Ti-Co-Zn compound Ti4CoZn3 (P4/mmm, #123), (110) slab, 6.4 Å film / HSEsol / density of states within about 0.2 eV of the Fermi energy: 0.390 states/eV per atom / DOS spin polarization near EF: -45.06 % / maximum local spin moment: 1.884 Bohr magnetons